First-principles data

Task: estimate the DFT (PBEsol) result for a neutral Zr vacancy (next to 6 Al, 7 Ni and 1 Pd) in Zr2PdNi3Al2 [P3m1] (32-atom cell, from the pure elements).
Answer: energy of formation 4.43 eV

Task: estimate the r2SCAN meta-GGA result for a neutral vacant calcium site (Va_Ca) in Bi2Ca2RbCs [P4mm] (24 atoms per supercell, pure elements as reference).
Answer: energy of formation 3.55 eV

Q: What does r²SCAN+rVV10 give for a neutral O vacancy (site 4 of 8) in W3MoO8 [Cm] (36-atom cell, from the pure elements) (remark: doubtful: it includes the strain energy of another functional's geometry)?
A: The energy of formation is 5.08 eV.

Task: estimate the HSE06 hybrid DFT result for a neutral germanium-on-gallium antisite (Ge_Ga) in GaV5Ge2 [C2/c] (32 atoms per supercell, pure elements as reference) (remark: doubtful: it includes the strain energy of another functional's geometry).
Answer: energy of formation -0.43 eV

Q: What does TPSS give for a neutral interstitial hydrogen atom (H_i) in Al4ScN5 [Cm] (50 atoms per supercell, pure elements as reference) (remark: doubtful: it includes the strain energy of another functional's geometry)?
A: The energy of formation is 2.19 eV.

Task: estimate the HSE06 hybrid DFT result for a neutral vacant platinum site (Va_Pt) (site 2 of 3) in PtSe [P4_2/m] (Pt-rich environment, 32 atoms per supercell) (remark: doubtful: it includes the strain energy of another functional's geometry).
Answer: energy of formation 2.67 eV

Q: What does DFT (PBEsol) give for a neutral N interstitial in Zr2Ta4C5Si [Pm] (24-atom cell, from the pure elements)?
A: The energy of formation is 0.07 eV.

Q: What does r²SCAN+SOC give for a neutral vacant aluminum site (Va_Al) (site 1 of 3) in AlInSb2 [Pm] (48 atoms per supercell, pure elements as reference) (remark: doubtful: it includes the strain energy of another functional's geometry)?
A: The energy of formation is 2.70 eV.

Task: estimate the PET-OMat-S (machine-learned potential) result for a neutral vanadium-on-manganese antisite in MnW3V4 [P4/mmm] (32 atoms per supercell, pure elements as reference).
Answer: energy of formation 0.27 eV

Q: What does vdW-DF2 give for a neutral vacant titanium site (Va_Ti) in InPt6Ti [P4/mmm] (32 atoms per supercell, pure elements as reference) (remark: doubtful: it includes the strain energy of another functional's geometry)?
A: The energy of formation is 2.73 eV.

Q: What does r2SCAN meta-GGA give for a neutral vacant vanadium site (Va_V) in Nb2TaV2C5 [C2/m] (30 atoms per supercell, pure elements as reference)?
A: The energy of formation is 4.28 eV.

Q: What does MS1 give for a neutral interstitial carbon atom (C_i) in AgAuZr2 [P4/mmm] (32 atoms per supercell, pure elements as reference) (remark: doubtful: it includes the strain energy of another functional's geometry)?
A: The energy of formation is -0.30 eV.

Task: estimate the MACE-MPA-0 (machine-learned potential) result for a neutral vacant oxygen site (Va_O) (site 5 of 5) in Mg2AsPO7 [Cm] (55 atoms per supercell, pure elements as reference).
Answer: energy of formation 2.37 eV

Task: estimate the DFT (PBEsol) result for a neutral antimony interstitial (Sb_i) in GaTi3Zr3Sb2 [P-62m] (27 atoms per supercell, pure elements as reference).
Answer: energy of formation 3.13 eV

Q: What does r2SCAN meta-GGA give for a neutral vacant palladium site (Va_Pd) (site 3 of 5) in Pd12Y3La [P4/mmm] (32 atoms per supercell, pure elements as reference)?
A: The energy of formation is 1.74 eV.

Q: What does HSE06 hybrid DFT give for a neutral palladium-on-tin antisite (Pd_Sn) (4-fold site) in Sn3Pd4SrBa2 [P-4m2] (30 atoms per supercell, pure elements as reference) (remark: doubtful: it includes the strain energy of another functional's geometry)?
A: The energy of formation is 0.56 eV.

Q: What does PET-OMat-S (machine-learned potential) give for a neutral In-on-Ca antisite in SrCaPd4In2 [P-6m2] (32-atom cell, from the pure elements)?
A: The energy of formation is 0.98 eV.

Task: estimate the DFT (PBEsol) result for a neutral iron-on-phosphorus antisite (Fe_P) in Fe2ScCP [Cmcm] (30 atoms per supercell, pure elements as reference).
Answer: energy of formation 3.45 eV

Task: estimate the DFT (PBEsol) result for a neutral vacant oxygen site (Va_O) (site 5 of 8) in TiGeO4 [Cm] (36 atoms per supercell, pure elements as reference).
Answer: energy of formation 4.92 eV

Task: estimate the SevenNet-0 (machine-learned potential) result for a neutral Mg-on-Cu antisite in Mg3RhCu2 [P-3m1] (36-atom cell, from the pure elements).
Answer: energy of formation 0.23 eV

Q: What does SevenNet-0 (machine-learned potential) give for a neutral chlorine-on-iodine antisite (Cl_I) in CuNaClI [P3m1] (36 atoms per supercell, pure elements as reference)?
A: The energy of formation is -0.31 eV.

Q: What does DFT (PBEsol) give for a neutral vacant tin site (Va_Sn) (site 2 of 3) in SnSi3 [P3m1] (Si-rich environment, 36 atoms per supercell)?
A: The energy of formation is 2.65 eV.

Q: What does r²SCAN+rVV10 give for a neutral silicon-on-iron antisite (Si_Fe) in Co5Fe2Si [Pbam] (32 atoms per supercell, pure elements as reference)?
A: The energy of formation is -0.69 eV.

Task: estimate the MACE-MPA-0 (machine-learned potential) result for a neutral vacant lithium site (Va_Li) in Ta2LiNaS4 [P-3m1] (72 atoms per supercell, pure elements as reference).
Answer: energy of formation 1.48 eV

Task: estimate the r2SCAN meta-GGA result for a neutral vacant selenium site (Va_Se) (site 2 of 4) in Sn2TaS2Se4 [P3m1] (36 atoms per supercell, pure elements as reference) (remark: doubtful: it includes the strain energy of another functional's geometry).
Answer: energy of formation 1.50 eV

Task: estimate the MACE-MPA-0 (machine-learned potential) result for a neutral vacant hafnium site (Va_Hf) in InIrHf [P-62m] (27 atoms per supercell, pure elements as reference).
Answer: energy of formation 2.61 eV

Task: estimate the SevenNet-l3i5 (machine-learned potential) result for a neutral Rh-on-Ir antisite in TaMnIrRh [I-4m2] (32-atom cell, from the pure elements).
Answer: energy of formation 0.16 eV

Task: estimate the r²SCAN+rVV10 result for a neutral vacant scandium site (Va_Sc) (next to 3 In, 10 Sc and 2 Te) in In3Sc10Te3 [P-62m] (32 atoms per supercell, pure elements as reference).
Answer: energy of formation 2.57 eV

Task: estimate the DFT (PBEsol) result for a neutral F vacancy in a sheet of Sc2CF2 (35-atom cell, from the pure elements).
Answer: energy of formation 6.10 eV

Task: estimate the HSE06 hybrid DFT result for a neutral Au vacancy in Ba2AuSb [P4/mmm] (32-atom cell, from the pure elements) (remark: doubtful: it includes the strain energy of another functional's geometry).
Answer: energy of formation 0.63 eV

Q: What does DFT (PBEsol) give for a neutral vacant hydrogen site (Va_H) (site 1 of 2) in Rb2H2SeO2Cl4 [Cmc2_1] (44 atoms per supercell, pure elements as reference)?
A: The energy of formation is 3.09 eV.

Q: What does SevenNet-l3i5 (machine-learned potential) give for a neutral vacant magnesium site (Va_Mg) in ZnMgLi2N2 [R3m] (24 atoms per supercell, pure elements as reference)?
A: The energy of formation is 3.87 eV.